Calculations on Bi(0001) bonded to MoN(0001) (δ-MoN structure) with r2SCAN+rVV10 yield a work of separation of 0.82 J/m², a contact angle of 0 degrees and a spacing of 1.98 Å.
Calculations on Cr2O3(01-12) deposited on Si3Ge(112) [diamond structure (110)] with r2SCAN+rVV10 with HSE06 band edges yield a valence offset (film less substrate) of -2.65 eV and a conduction offset (film less substrate) of 1.07 eV.
With r2SCAN+rVV10, we obtain for TiAl3(001)/Ni3Sn4(001) a work of separation of 2.81 J/m², a shortest distance across of 2.34 Å and a contact potential of -0.09 eV.
Calculations on Pd2B(110) on top of Te(10-10) with r2SCAN+rVV10 with HSE06 band edges (remark: this method failed a lab check: a barrier's change between two metals on one substrate) yield an electron barrier of 0.29 eV and a hole barrier of 0.12 eV.